DFT results

formula; symmetry; functional; remark; ΔH_mix from the Fm-3m end members Pt and Au [meV/atom]
cubic Pt3Au intermetallic; Pm-3m; r²SCAN+SOC; doubtful: it includes the strain energy of another functional's geometry; 52.80